cyclo[CH(O)CHCHCHCHCH]* + * → cyclo[CCHCH(O)CHCHCH]* + H* over Ru(0001) | rev-vdW-DF2 | stretched C-H bond length in the TS geometry (bond breaking) 1.68 Å | TS imaginary mode frequency with a frozen slab (absolute value) 856 cm⁻¹ | total net Bader charge of the adsorbed species in the TS geometry -0.96 e | zero-point energy contribution to the forward activation barrier -0.18 eV
the reaction Ir(EtCp)* → Ir(cyclo[C(CHCH3)CHCHCHCH])* + H* on Ir(111) | rev-vdW-DF2 | stretched C-H bond length in the TS geometry (bond breaking) 1.87 Å | TS imaginary mode frequency with a frozen slab (absolute value) 169 cm⁻¹ | total net Bader charge of the adsorbed species in the TS geometry 0.28 e | zero-point energy contribution to the forward activation barrier -0.17 eV
the reaction CH2CCHCCH2* + O* → CH2CCHCCH* + OH* on Mo(111) | rev-vdW-DF2 | stretched C-H bond length in the TS geometry (bond breaking) 1.52 Å | transition-state H–O distance for the bond being formed 1.30 Å | TS imaginary mode frequency with a frozen slab (absolute value) 1507 cm⁻¹ | total net Bader charge of the adsorbed species in the TS geometry -2.75 e | zero-point energy contribution to the forward activation barrier -0.17 eV
reaction Rh(EtCp)(chd)* + O* → Rh(cyclo[C(CHCH3)CHCHCHCH])(chd)* + OH* on Rh(111), chd: 1,3-cyclohexadiene | rev-vdW-DF2 | stretched C-H bond length in the TS geometry (bond breaking) 1.47 Å | transition-state H–O distance for the bond being formed 1.12 Å | TS imaginary mode frequency with a frozen slab (absolute value) 784 cm⁻¹ | total net Bader charge of the adsorbed species in the TS geometry -0.45 e | zero-point energy contribution to the forward activation barrier -0.15 eV